DFT results

r2SCAN meta-GGA run on WMo5Nb4Ta2 (space group Cm, monoclinic) finished: average bond length from Mo to its 8 closest atoms = 2.787 angstrom, average bond length from W to its 8 closest atoms = 2.792 angstrom